## aminated monoclinic HfO₂(001) with 3.8 nm⁻² of bridging NH₂ and 3.8 nm⁻² of bridging OH, etch step *Hf + *NH2 + HCl(g) → *Hf-Cl + NH3(g) (HCl turning NH2 into NH3), 1.06 nm^2 surface supercell
r2SCAN+rVV10 results
remark: not checked against measurements; the surface is metastable, as it has a lower form
adsorption energy before reaction (negative if bound): -0.34 eV
ΔE (separated reactants → separated products): -0.20 eV
reaction energy from the separated reactants to the separated products, at the best site found: -0.58 eV
E(adsorbed products) − E(separated reactants): -1.45 eV

## H-terminated Ge(110) (one H per surface Ge atom), etch step (*Ge)(*GeH)2GeH + HF(g) → (*Ge)(*GeH)GeHF + *GeH2 (HF breaking the Ge-Ge chain bond), supercell cross-section 1.36 nm²
HSE06-D3(BJ)//r2SCAN+rVV10 with a ωB97M-V cluster correction results
remark: not checked against measurements
reactant adsorption energy (negative if bound): -0.13 eV
ΔE (separated reactants → product): 0.53 eV